Simulation summary

When a neutral vacant Y site (site 2 of 2) in ordered YSc1.5Al0.5N3 in P3m1 (36-atom supercell) is calculated with RPBE (remark: doubtful: the moment doesn't fit the electron count, so bands are partly filled on this k-mesh), the total magnetization of the cell is 1.838 μB and the largest local magnetic moment (spin contribution) is 0.257 μB.